Calculated properties

crystal & symmetry & method & formation energy [eV/atom] \\
\hline
Sr2NbTiO6 & P4/mmm & DFT-PBE & -3.03 \\